Simulation summary

According to LDA, Ni(Au) in Mg₂AuSn (#123) (1 in 8) (remark: doubtful) has a N(E) within ~0.4 eV of E_F of 0.338 states/eV per atom.
According to TASK, the (100) surface of TiCo3 (I4/mmm) (5.3 Å film) (remark: doubtful) has a work function Φ of 3.88 eV.
According to r2SCAN, V(Hf)× (next to 4 Se and 2 Te) in a sheet of HfSeTe (27-atom cell) has a thickness between the outermost atoms of 4.110 Å, an average nearest-neighbor outward relaxation at the defect site of 0.319 Å and a largest displacement of a host atom of 1.241 Å.
At the LDA level, the (112̄0) surface plane of Ti₂RhNiSb₂ (#160) (8.4 Å film) shows a N(E) within ~0.2 eV of E_F of 0.703 states/eV per atom.
According to r²SCAN+SOC, Ca(Mg) in MgNiIn₅ (#123) (1 in 4) has a substitutional energy of -1.62 eV.
According to DD-RSH-CAM, Sb(Se) in MgBeSe₂ (#122) (1 in 16) has a calculated widest band gap in the vicinity of the Fermi level of 1.480 eV, a calculated highest occupied to lowest unoccupied eigenvalue gap of 1.210 eV, a total magnetic moment per cell of 1 μ_B and a max. atomic spin moment m_s of 0.489 μ_B.
At the PET-OMAD-S+D3(BJ) (machine-learned potential) level, Cs₂RbNa₁₅As₆ (#157) shows an arithmetic mean of the Voigt and Reuss shear moduli of 11.43 GPa, an E_VRH of 28.49 GPa, a max. Γ phonon freq. (computed cell) of 234.8 cm-1, an alloy formation enthalpy from the P3m1 parent compounds RbNa₅As₂ and CsNa₅As₂ of 2.032 meV per atom, a ν (Hill average) of 0.246 and a polycrystalline longitudinal elastic wave velocity v_l of 3.391 km/s.
At the MACE-MPA-0 (machine-learned potential) level, TiAu₃Zn₃ (#148) shows an arithmetic mean of the Voigt and Reuss shear moduli of 23.45 GPa, an E_VRH of 65.22 GPa, an elastic constant C11 of 122.3 GPa, an elastic constant C12 of 84.43 GPa, an elastic constant C13 of 83.29 GPa and an elastic constant C33 of 151.3 GPa.
At the PBEsol level, the (101̄0) surface plane of Ti₃W₃Al₂ (#155) (6.1 Å film) shows a surface energy γ of 2.50 J/m².
According to r2SCAN, a neutral Cd vacancy (site 1 of 3) in Cd3Hg3SeTe5 (Pmm2) (24-atom cell, from the pure elements) has a formation energy of 2.87 eV.
At the PBEsol+DMFT level, FeCo₁₄Ge (#123) shows a highest long-lived on-site d-electron moment in the paramagnetic (PM) phase of 1.730 μ_B and a largest instantaneous d-shell moment m_inst of 2.339 μ_B.
According to PBEsol, Li(Nb) in Heusler NbRu₂Al (1 in 8) has a substitutional energy of 2.38 eV.